Calculated properties

Within r2SCAN+rVV10, AlAuS2 [C2/c] is found to have a first-neighbor distance r(Al–S) of 2.25 Å and a first-neighbor distance r(Au–S) of 2.31 Å.

Within r2SCAN+rVV10, AsSbSr3 [Pmmn] is found to have a first-neighbor distance r(Sr–As) of 3.14 Å and a first-neighbor distance r(Sr–Sb) of 3.20 Å.

Within r²SCAN, TaNiRh2 [P4/mmm] is found to have a first-neighbor distance r(Ni–Rh) of 2.67 Å and a first-neighbor distance r(Ta–Rh) of 2.67 Å.

Within r2SCAN+rVV10, BiPdSb [P4/nmm] is found to have a first-neighbor distance r(Pd–Sb) of 2.80 Å and a first-neighbor distance r(Pd–Bi) of 2.98 Å.

Within r²SCAN, Al2AuFe [P4/mmm] is found to have a first-neighbor distance r(Au–Al) of 2.65 Å and a first-neighbor distance r(Fe–Al) of 2.65 Å.

Within r²SCAN, La3Pd2Sn2 [Pbcm] is found to have a first-neighbor distance r(Pd–Sn) of 2.74 Å, a first-neighbor distance r(La–Pd) of 3.00 Å and a first-neighbor distance r(La–Sn) of 3.30 Å.

Cl8CuLi2Pu [P-1] was studied in r2SCAN+U+rVV10, where its first-neighbor distance r(Cu–Cl) equals 2.30 Å, its first-neighbor distance r(Li–Cl) equals 2.45 Å and its first-neighbor distance r(Pu–Cl) equals 2.57 Å.

Within r²SCAN, FO4Pa2 [R-3m] is found to have a first-neighbor distance r(Pa–O) of 2.27 Å and a first-neighbor distance r(Pa–F) of 2.30 Å.